Simulation summary

TiPt<sub>9</sub>Cu<sub>2</sub> [P4/mmm] by DFT (r2SCAN) -> shear modulus G 83.4 GPa, E-modulus 225 GPa, negative ratio of transverse to axial strain 0.35, theoretical density 18.3 g/cm3, B 247 GPa, A^U 0.32
ordered Rb<sub>0.5</sub>Li<sub>0.5</sub>CuCl<sub>2</sub> [I222] by r2SCAN+rVV10 -> electric field gradient (EFG) V<sub>zz</sub> at chlorine nuclei 9.34 ×10²¹ V/m², asymmetry parameter of the electric field gradient at Cl 0.20, absolute value of the nuclear quadrupole coupling constant of chlorine 18.4 MHz, Cl NQR frequency ν<sub>NQR</sub> (highest line) 9.28 MHz
MnCmGeO<sub>5</sub> [P-1] by r2SCAN+U -> Mn-projected spin moment magnitude from a calculation with spin-orbit coupling 3.30 Bohr magnetons, magnitude of the Cm spin magnetic moment with spin-orbit coupling 6.19 Bohr magnetons, net spin magnetic moment including spin–orbit interaction 2.84 μB per formula unit
C<sub>7</sub>H<sub>5</sub>ClN<sub>4</sub>O [P2<sub>1</sub>/c] by hybrid DFT (HSE06) -> calculated bandgap energy 4.6 eV
InGeSe [R-3m] by hybrid DFT (HSE06) -> calculated bandgap energy 0.8 eV
Rb2KOBr [P4/mmm] by r2SCAN+rVV10 -> energy separation ΔE to the next valence band 0.00 eV
NiAuBi<sub>3</sub> [C2/m] by DFT (r2SCAN) -> per-atom electron population of the occupied Bi(6p) states 3.2, E<sub>F</sub>-referenced center of mass of the occupied Bi 6p partial DOS -3.24 eV
Y<sub>2</sub>MgIn<sub>2</sub> [P4/mbm] by DFT (r2SCAN) -> average net Bader charge per Y atom 1.50 e, average net Bader charge per Mg atom 1.12 e, average net Bader charge per In atom -2.07 e